First-principles data

crystal, symmetry, system, theory, ⁶⁹Ga quadrupolar coupling constant CQ [MHz], η_EFG, N↑ − N↓ in the atom's Voronoi cell [electrons], local s-channel spin population (PAW-sphere projection) [electrons], p-orbital spin population in the atom's PAW sphere [electrons], atomic d spin population ρd (PAW sphere) [electrons]
wurtzite GaN, P63mc, "Mn on Ga's site next to a vacancy of N, charge 0, spin 5/2, about Cs symmetry, nucleus: Ga with 4 N at 1.92 to 1.97 Å, 3.25 Å from the atom with the most spin, mean of 2 alike", DFT-HSE06, -8.70, 0.45, 0.007, 0.002, 0.003, 0.001